Computed values

cubic HgTe (mercury(II) telluride) in F-43m, cubic | GAM | calculated energy gap between occupied and unoccupied states 0.000 eV
LaYS2 in R-3m, (11-20) surface, 5.9 Å film | r²SCAN+SOC (remark: doubtful: it includes the strain energy of another functional's geometry) | surface energy per unit area 1.09 J/m²
rhombohedral Sn₃PtS₈ in R-3m, rhombohedral | r²SCAN+D3(BJ) | calculated band gap Eg 1.15 eV
cubic Li₃AlCu₁₂ in Im-3m, cubic | AM05 (remark: doubtful: it includes the strain energy of another functional's geometry) | energy of mixing ΔE_mix (reference states: LiCu₃ and AlCu₃, both in space group Pm-3m) -6.062 meV atom⁻¹
sinoite (disilicon dinitride oxide), Na_Si center, 1 in 12 | DFT (PBEsol) | net spin magnetisation per cell 3 Bohr magnetons | maximum local spin moment 0.556 Bohr magnetons
hexagonal Zr₃Ir₂AuAl₃(10-10) in P-62m, hexagonal, 6.3 Å film | DFT (PBEsol) | mean density of states in a window of roughly ±0.2 eV centred on EF 0.826 states/eV per atom
orthorhombic CdHg₂S₃ in Cmc2₁, orthorhombic | LAK | me* 0.08 m_0
tetragonal Mg₂SnSiAs₄(100) in I-4, tetragonal, 15.0 Å film | MS2 | ionisation energy 4.95 eV
Ba3SiO in Pnma, (001) surface, 7.4 Å film | DFT (PBEsol) | ionisation energy 1.83 eV
orthorhombic BaO₂ (barium dioxide) in Pnma, orthorhombic | DD-RSH-CAM | lowest photon energy hν with α ≥ 10 μm⁻¹ 7.105 eV | R at 589 nm 6.429 % | refractive index n (λ = 589 nm) 1.679 | imaginary refractive index (589 nm) 0.000 | refractive index n (λ = 193 nm) 1.913 | imaginary refractive index (193 nm) 0.003; vs experiment: BaO2 (I4/mmm): refractive index 1.85 (at 589 nm, greatest principal value)
BaNi2SnSb in P4/nmm | DFT (PBEsol) (remark: doubtful) | mean density of states in a window of roughly ±0.2 eV centred on EF 0.613 states/eV per atom
Mg3GaAlN4 in Cc, neutral Ga vacancy, 36-atom cell | HSE06 hybrid DFT | calculated widest DOS gap near the Fermi level EF 2.599 eV | calculated energy gap between occupied and unoccupied states 0.334 eV | maximum local spin moment 0.371 Bohr magnetons
RhAu4, (101) film, about 10 Å thick ({531} on the underlying cubic axes) | HISS+SOC | electron work function 5.11 eV
monoclinic Mg₂Cd₂ZnS₃Se₂ in Cm, monoclinic | DFT (PBEsol) | energy of mixing ΔE_mix (reference states: Cd₄ZnS₃Se₂ and Mg₄ZnS₃Se₂, both in space group Cm) 2.638 meV atom⁻¹
hexagonal YbZnSn in P6₃mc, hexagonal | HSE06 hybrid DFT (remark: doubtful: it includes the strain energy of another functional's geometry) | enthalpy of formation -0.54 eV/atom
trigonal Co₇Pd₂Ni in P3m1, trigonal | HSE06 hybrid DFT | mean density of states in a window of roughly ±0.4 eV centred on EF 0.345 states/eV per atom | spin polarisation of the electronic states near the Fermi level -36.37 % | maximum local spin moment 2.205 Bohr magnetons
tetragonal YCu₄(001) in I4/mmm, tetragonal, 8.9 Å film | DFT-LDA | mean density of states in a window of roughly ±0.2 eV centred on EF 0.557 states/eV per atom
CuF₃ (copper trifluoride), V_Cu⁰ center in a sheet, 32-atom cell | HSE06 hybrid DFT (remark: doubtful: two programs disagree under PBEsol) | calculated energy gap between occupied and unoccupied states 2.557 eV | net spin magnetisation per cell 11 Bohr magnetons | maximum local spin moment 1.283 Bohr magnetons
trigonal CsAgPbF₆ in P312, trigonal, V_F⁰ center, 27-atom cell, from the pure elements | HSE06 hybrid DFT | ΔEf 2.98 eV
Ba₃Pd₂Ge₄, (110)-oriented film, about 8 Å thick (on the ordered crystal's own axes) | BEEF-vdW | electron work function 3.34 eV
orthorhombic ScRh₆Ga₅(010) in Cmmm, orthorhombic, 6.4 Å film | DFT (PBEsol) | calculated band gap Eg 0.00 eV
monoclinic SnTaVS₆ in Cm, monoclinic | r²SCAN+D3(BJ) | volume per atom 20.6 Å³ per atom
LaAuZn2In in I-4m2, (100) surface, 4.4 Å film | r²SCAN+D4+SOC (remark: doubtful) | mean density of states in a window of roughly ±0.2 eV centred on EF 0.641 states/eV per atom
monoclinic Sc₄BiTe₂Se in P2/m, monoclinic, Cl_Se center, 1 in 4 | r2SCAN meta-GGA | mean density of states in a window of roughly ±0.4 eV centred on EF 0.590 states/eV per atom